Computed values

| compound | space group | case | method | remark | result |
|---|---|---|---|---|---|
| wurtzite GaN | P63mc | P on N's site next to P on N's site, charge +2, Cs symmetry, local vibrational mode: the 4th highest of 4, in a phonon gap | DFT (r2SCAN) | - | squared amplitude of the mode's normalized mass-weighted eigenvector on one P atom 2.33 Å from the defect's P 0.46; proportion of the vibrational mode's kinetic energy localised on the phosphorus of the defect 0.37; fraction of the mode's kinetic energy on a Ga atom 2.26 Å from the defect's P atom 0.04; fraction of the mode's kinetic energy on a Ga atom 2.25 Å from the defect's P atom 0.03; kinetic energy fraction of the mode localized on a Ga atom near the defect 0.02; angle between the c axis and the displacement of the defect P atom 44 deg |
| zinc-blende aluminium arsenide | F-43m | nearest-neighbor V_As–H_i pair, charge 0, C2v symmetry, local vibrational mode: the 2nd highest of 7, a bend or wag of H across its bonds to Al and Al | DFT (r2SCAN) | the cell may be too small; may depend on the cell's size and k-points | proportion of the vibrational mode's kinetic energy localised on the hydrogen of the defect 0.98; angle of the mode eigenvector to a ⟨100⟩ axis at the defect's hydrogen atom 0 deg |
| zinc-blende gallium(III) arsenide | F-43m | nearest-neighbor B_Ga–Zn_Ga pair, charge -1, Cs symmetry, local vibrational mode: the highest of 3 | DFT (r2SCAN) | - | proportion of the vibrational mode's kinetic energy localised on the boron of the defect 0.94; fraction of the mode's kinetic energy on one As atom 2.16 Å from the defect B atom 0.03; angle of the mode eigenvector to a ⟨110⟩ axis at the defect's boron atom 14 deg |